Compound  Space group  System  Theory  Remark  Result  measured
Sn5PoTe4  I4/m  -  r²SCAN+rVV10  -  formation energy from the elements -0.25 eV atom⁻¹  -
τ-boride Ti3Ni20B6  -  -  DFT-r2SCAN  -  net spin moment 0.00 μB per atom  -
V2SiO4  Fd-3m  -  r²SCAN+U  without scattering by spins  BTE-calculated LTC along the a axis at 300 K using r2SCAN+U 39.59 W/(m K); b-axis κL at 300 K from the phonon BTE with r2SCAN+U 39.59 W/(m K); c-axis lattice thermal conductivity at 300 K from the Boltzmann transport equation with r2SCAN+U 39.59 W/(m K); maximum directional κL at 300 K from the r2SCAN+U phonon Boltzmann transport equation 39.59 W/(m K); average lattice thermal conductivity of the isotopically pure crystal at 300 K (BTE, r2SCAN+U) 39.70 W/(m K)  -
Bi2SeS2  R-3m  Ca on Bi's site  the study of a defect (r²SCAN+rVV10, against HSE06's band edges)  -  mid-gap defect formation energy in the most favourable chemical-potential limit 0.49 eV  -
Li3TaTe4  I-42m  -  DFT-r2SCAN  -  incompressibility 20 GPa  -
Be4SiO6  C222  temperature: 300  DFT-r2SCAN  -  c-axis lattice thermal conductivity at 300 K from the Boltzmann transport equation with r2SCAN 86.07 W/(m K)  -
V2PdAg2N  P-3m1  -  DFT-r2SCAN  -  calculated density 9.00 g cm⁻³; energy of cohesion 4.54 eV atom⁻¹; density of states at the Fermi level 0.498 per eV per atom  -
BeGeP2  I-42d  (102) slab  DFT-r2SCAN  -  surface energy per unit area 1.18 J m⁻²  -
MgZn2N2  P-3m1  -  DFT-HSE06  -  V/N 10.9 Å3/atom  -
Y3InTe6  Cmc21  temperature: 900, bands: hse06, carriers: holes, doping: 19  AMSET without the carriers' screening of phonons (r²SCAN's bands fitted to HSE06's, with spin-orbit coupling)  -  p-type Seebeck coefficient S (10¹⁹ cm⁻³, 900 K, AMSET) 422 μV/K; maximum p-type power factor at 900 K from AMSET 6.3 μW/(cm K²); maximum p-type power factor along the best axis at 900 K from AMSET 10.0 μW/(cm K²); p-type power factor anisotropy at 900 K (AMSET, best-axis peak over worst-axis value at the same doping) 2.7; maximum p-type thermoelectric figure of merit at 900 K (assumed κL) 0.47  -
TiTa6MnFe8Sb8  F-43m  -  DFT-r2SCAN  -  V/N 17.2 Å3/atom  -
Cu14ZnSi4  I-42d  -  DFT-r2SCAN  -  width of the photon-energy interval showing hyperbolic behaviour 0.00 eV; chroma √(a*² + b*²) 2; L* 81; redness (a*) 0.00; b* value 2; smallest principal value of ħω_p 4.25 eV  -
LiGa3N3H  P3m1  temperature: 300  DFT-r2SCAN  -  κL along the highest-κ direction at 300 K (r2SCAN, BTE) 27.37 W/(m K); κL (avg., isotopically pure, 300 K, r2SCAN-BTE) 20.52 W/(m K); 4ph scattering rate Γ_4ph normalised by the total rate for heat-carrying modes at 300 K (BTE with r2SCAN force constants) 11.7 %; phonon mean free path at 50% cumulative lattice thermal conductivity at 300 K (BTE, r2SCAN) 52.2 nm; lattice contribution to the thermal conductivity along a at 300 K (Boltzmann transport, r2SCAN functional) 27.37 W/(m K); κ_lat,b (300 K, BTE, r2SCAN) 27.37 W/(m K)  -
Li2BaTb2Sc2Te6  R-3m  -  DFT-r2SCAN  -  V/N 28.3 Å3/atom  -
SnO  P-43n  -  r²SCAN+rVV10  -  calculated Eg^dir 1.65 eV  SnO (P4/nmm): smallest direct gap = 2.27 eV
paracostibite (CoSbS)  -  temperature: 900, bands: hse06, carriers: electrons, doping: 19  AMSET without the carriers' screening of phonons (r²SCAN's bands fitted to HSE06's, with spin-orbit coupling)  -  Seebeck coefficient calculated with AMSET at 900 K and an electron concentration of 10¹⁹ cm⁻³ -615 μV/K; peak n-type thermoelectric power factor S²σ at 900 K from AMSET 57.9 μW/(cm K²); AMSET power factor at 900 K and optimal electron doping along the most favourable axis 82.6 μW/(cm K²); AMSET n-type PF_best/PF_worst at 900 K and the optimal doping for the best axis 1.9; zT_max (n-type, 900 K, assumed κ_lat) 2.44  -